DFT results

HSE gives a Co(i) center in non-crystalline Si33.33O66.67 (remark: this method failed its lab check; a learned potential made the glass; HSE06 spreads holes too much in silica) a standard deviation over sites of the +2/+1 transition level above the valence band edge of 0.25 eV and a standard deviation over sites of the +1/0 transition level above the valence band edge of 0.62 eV.